Simulation summary

Formula & Symmetry & Case & Method & Remark & Result \\
\hline
β-Ga2O3 & C2/m & S on O's site, on the O site with 3 Ga neighbours at a mean 1.91 Å, net spin 0 μB at charge +2 and 1 μB at charge +1 & DFT (r2SCAN) & one charge is never the lowest (negative U); one vibration describes it poorly; from an extrapolated curve; such values missed their lab check & HR factor, q = +2, starting at the q = +1 geometry 31; HR factor, q = +1, starting at the q = +2 geometry 68 \\
GaAs & - & As$_{i}$, net spin 0 μB at charge +1 and 1 μB at charge 0, in a metastable form at charge 0 & DD-r2SCAN & one vibration describes it poorly; from an extrapolated curve; such values missed their lab check & HR factor, q = 0, starting at the q = +1 geometry 43 \\
HfZrO4 & Pc & C on O's site, on the O site with 1 Hf + 2 Zr neighbours at a mean 2.11 Å, net spin 0 μB at charge 0 and 1 μB at charge -1, in a metastable form at charge -1 & DD-r2SCAN & one charge is never the lowest (negative U); a lower electronic state was found; one vibration describes it poorly; from an extrapolated curve; such values missed their lab check & HR factor, q = -1, starting at the q = 0 geometry 89 \\
alpha-Al2O3 & R-3c & Zn on Al's site next to interstitial H, net spin 2 μB at charge +2 and 1 μB at charge +1 & DD-r2SCAN & it has rearranged away from the named sites; one vibration describes it poorly; such values missed their lab check & HR factor, q = +2, starting at the q = +1 geometry 66; effective mode energy in charge state +2, one-dimensional +2/+1 configuration coordinate 22 meV; HR factor, q = +1, starting at the q = +2 geometry 63; effective mode energy in charge state +1, one-dimensional +2/+1 configuration coordinate 21 meV; full width at half maximum of the emission band at 0 K for electron capture at charge +2 0.56 eV \\
wurtzite GaN & P63mc & Be on Ga's site next to Ca on Ga's site, net spin 0 μB at charge 0 and 1 μB at charge -1 & HISS & one vibration describes it poorly; from an extrapolated curve; such values missed their lab check & HR factor, q = 0, starting at the q = -1 geometry 36; HR factor, q = -1, starting at the q = 0 geometry 68 \\
β-Si$_{3}$N$_{4}$ & - & C$_{Si}$–Ti$_{Si}$ center, net spin 1 μB at charge -1 and 0 μB at charge -2, in a metastable form at charge -2 & HISS & it has rearranged away from the named sites; a lower electronic state was found; one vibration describes it poorly; such values missed their lab check & HR factor, q = -1, starting at the q = -2 geometry 60; effective mode energy in charge state -1, one-dimensional -1/-2 configuration coordinate 36 meV; HR factor, q = -2, starting at the q = -1 geometry 39; effective mode energy in charge state -2, one-dimensional -1/-2 configuration coordinate 38 meV; free-to-bound emission linewidth at 0 K (hole capture in charge state -2) 0.58 eV \\
low quartz (SiO$_{2}$) & - & F$_{O}$–Mg$_{Si}$ center, net spin 0 μB at charge +1 and 1 μB at charge 0 & HISS & it has rearranged away from the named sites; a lower electronic state was found; one vibration describes it poorly; such values missed their lab check & HR factor, q = +1, starting at the q = 0 geometry 61; effective mode energy in charge state +1, one-dimensional +1/0 configuration coordinate 54 meV; HR factor, q = 0, starting at the q = +1 geometry 210; effective mode energy in charge state 0, one-dimensional +1/0 configuration coordinate 28 meV \\
GaP & - & V$_{P}$, net spin 1 μB at charge 0 and 0 μB at charge -1 & HISS & one charge is never the lowest (negative U); one vibration describes it poorly; such values missed their lab check & HR factor, q = 0, starting at the q = -1 geometry 61; effective mode energy in charge state 0, one-dimensional 0/-1 configuration coordinate 11 meV; HR factor, q = -1, starting at the q = 0 geometry 52; effective mode energy in charge state -1, one-dimensional 0/-1 configuration coordinate 16 meV; full width at half maximum of the emission band at 0 K for electron capture at charge 0 0.15 eV; free-to-bound emission linewidth at 0 K (hole capture in charge state -1) 0.16 eV \\